DFT results

1. tetragonal SiSe2 in I4/mcm, As on the Se site (As_Se): hybrid DFT (HSE06) (-/0) charge transition level above the VBM 1.64 eV, (-/0) charge transition level below the CBM 0.86 eV